Within HSE06@PBE, Li2NbBiO6 (space group R-3) is found to have a calculated lowest direct band-gap energy E_dir of 2.959 eV.